crystal  space group  functional  remark  result
Pb3MgZnTe5  R3m  PET-OMat-S (machine-learned potential)  -  lowest Γ-point phonon frequency excluding acoustic modes (imaginary reported as negative) 17.15 cm⁻¹
Ta₂W₂CN₃  #156  MACE-MPA-0 (machine-learned potential)  -  lowest Γ-point phonon frequency excluding acoustic modes (imaginary reported as negative) 66.73 cm⁻¹
W-Rh-Cu compound WRh₂Cu  #47  SOGGA11  -  volume 14.1 Å³/atom
K2HgSnSSe3  Cm  PBEsol  doubtful  static dielectric constant 11.6